optB88-vdW//rev-vdW-DF2 predicts that the (110) face of NiSi (nickel monosilicide) (Pnma, orthorhombic) (outer planes as cut: Ni2/Si/Si/Ni at depths of 0.0/0.5/0.9/1.4 Å, axes: 5.2 × 3.4 × 5.6 Å) (remark: not checked against measurements) has a surface energy (at mid-range chemical potentials) of 2.17 J/m².
B2GP-PLYP-D3(BJ)//ωB97X-D3(BJ) predicts that gaseous SiMeCl3 (name: trichloro(methyl)silane) has an adiabatic electron affinity of 0.22 eV.